{"compound": "FrLuO2", "space_group": "P6_3/mmc, #194", "method": "r²SCAN", "electron effective mass mn* (density of states) [m_0]": 1.1, "effective conduction band density of states (300 K) [cm^-3]": 2.9e+19, "energy distance from the lowest conduction band to the next [eV]": 0.28, "hole mass [m_0]": 1.2, "DOS effective mass m*_DOS (holes) [m_0]": 1.4, "effective density of states in the valence band at 300 K [cm^-3]": 4.2e+19}
{"compound": "La4Mg3Ni", "space_group": "P4/mmm", "method": "r²SCAN", "electric field gradient Vzz at Ni [×10²¹ V/m²]": -1.51, "asymmetry parameter of the electric field gradient at Ni": 0.00, "magnitude of the Ni quadrupole coupling constant [MHz]": 5.90, "highest NQR transition frequency for Ni [MHz]": 2.95}
{"compound": "BeGaAlSe4", "space_group": "I-4, #82", "method": "r²SCAN", "electric field gradient Vzz at Se [×10²¹ V/m²]": -20.3, "asymmetry parameter of the electric field gradient at Se": 0.54}
{"compound": "dibarium silicide (Ba2Si)", "space_group": "Pnma, #62", "method": "r²SCAN", "electron effective mass mn* (density of states) [m_0]": 0.32, "effective conduction band density of states (300 K) [cm^-3]": 4.6e+18, "energy distance from the lowest conduction band to the next [eV]": 0.58, "hole mass [m_0]": 0.46, "DOS effective mass m*_DOS (holes) [m_0]": 0.66, "effective density of states in the valence band at 300 K [cm^-3]": 1.3e+19}
{"compound": "C14H12CoN4O2", "space_group": "C2/c", "method": "r2SCAN+rVV10", "onset of opposite-spin states below the top of the valence band [eV]": 0.82, "opposite-spin conduction band edge above the CBM [eV]": 0.71}
{"compound": "Ba2NbVS6", "space_group": "C2/m, #12", "method": "HSE", "calculated band gap Eg [eV]": 1.09}
{"compound": "Pd5SnP", "space_group": "P4/mmm, #123", "method": "r²SCAN", "⟨V_Bader⟩(Pd) [Å³]": 16.1, "⟨V_Bader⟩(Sn) [Å³]": 15.9, "⟨V_Bader⟩(P) [Å³]": 12.6}
{"compound": "BaB2H6", "space_group": "R3m", "method": "r2SCAN+rVV10", "electron effective mass mn* (density of states) [m_0]": 4.3, "effective conduction band density of states (300 K) [cm^-3]": 2.2e+20, "energy distance from the lowest conduction band to the next [eV]": 1.10, "hole mass [m_0]": 1.5, "DOS effective mass m*_DOS (holes) [m_0]": 3.6, "effective density of states in the valence band at 300 K [cm^-3]": 1.7e+20}